Calculated properties

Formula; Case; Method; Cd-Te Wiberg bond order (bond to the leaving group); Intrinsic atomic orbital charge on the central Cd [e]; Intrinsic atomic orbital charge on the leaving Te [e]; Cd-Cl Wiberg bond order (forming bond)
the first transition state in the aqueous cleavage of the Cd-Te bond of Cd(OH)(H2O)2-TeH (a cluster model of CdTe) by HCl; "3 further explicit waters, etchant at 1 mol/L, its parts already together, a path on which the metal first binds the new group; at this point: Cd-Cl forms"; ωB97M-V/SMD//B3LYP-D4; 0.42; 1.43; -0.64; 0.07